crystal & case & theory & remark & out-of-plane IR intensity per cell [km/mol] \\
\hline
hydroxylated (101) face of α-cristobalite SiO2 with 4.9 OH nm⁻² present as single silanols & band of the O-H stretch of OH bonded to Hf (the highest in wavenumber of 3 such; one mode per cell) at the reacting site before the step Hf-O-H* + Hf(NMe2)4 → Hf-O-Hf(NMe2)3* + HNMe2 (earlier: HfCl4 binds at O-H and loses Cl as HCl, then H2O replaces the grafted group's Cl with OH, releasing HCl (three times)), simulation cell of 1.6 nm² & r2SCAN+rVV10 & not checked against measurements & 100 \\